First-principles data

ordered Cd0.4Hg0.6S0.4Te0.6 (space group Imm2, orthorhombic), under 6 GPa by r²SCAN => volume 23.4 Å³ per atom